First-principles data

S-covered W(110) at a coverage of 7.1 S atoms/nm², starting from the clean surface, 0.85 nm² cell by r2SCAN+rVV10 => mean Bader charge before the modification (surface W bonded to 2 S of the added atoms) -0.07 e, mean Bader charge after the modification (surface W bonded to 2 S of the added atoms) 0.42 e, mean length of the intact back bonds to W before the modification (surface W bonded to 2 S of the added atoms) 2.717 Å, mean length of the intact back bonds to W after the modification (surface W bonded to 2 S of the added atoms) 2.743 Å
ZrN(100) + 19.1 O/nm² (adsorbed on the bare surface), 0.84 nm² cell by r2SCAN+rVV10 (remark: a rebuilt layer, which a real surface needn't reach; the slab may be too thin) => mean Bader charge before the modification (surface Zr bonded to 1 O of the added atoms) 1.91 e, mean Bader charge after the modification (surface Zr bonded to 1 O of the added atoms) 2.40 e, mean length of the intact back bonds to N before the modification (surface Zr bonded to 1 O of the added atoms) 2.288 Å, mean length of the intact back bonds to N after the modification (surface Zr bonded to 1 O of the added atoms) 2.305 Å
hydroxylated m-ZrO₂(001) (7.5 bridging OH/nm²) after adsorption of 3.7 HF/nm², 1.07 nm² cell by r2SCAN+rVV10 => mean Bader charge before the modification (surface Zr bonded to 1 F of the added atoms) 2.65 e, mean Bader charge after the modification (surface Zr bonded to 1 F of the added atoms) 2.73 e, mean length of the intact back bonds to O before the modification (surface Zr bonded to 1 F of the added atoms) 2.110 Å, mean length of the intact back bonds to O after the modification (surface Zr bonded to 1 F of the added atoms) 2.171 Å
Ge(110):H with one H on every top-layer Ge atom, plus 8.8 adsorbed H per nm², 1.36 nm² cell by r2SCAN+rVV10 (remark: a rebuilt layer, which a real surface needn't reach) => mean Bader charge before the modification (surface Ge bonded to 1 H of the added atoms) 0.10 e, mean Bader charge after the modification (surface Ge bonded to 1 H of the added atoms) 0.41 e, mean length of the intact back bonds to Ge before the modification (surface Ge bonded to 1 H of the added atoms) 2.443 Å, mean length of the intact back bonds to Ge after the modification (surface Ge bonded to 1 H of the added atoms) 2.423 Å